| Crystal | Space group | Functional | R2SCAN gap without the coupling [eV] |
|---|---|---|---|
| rhombohedral Te2O3F3 | #148 | r²SCAN | 2.96 |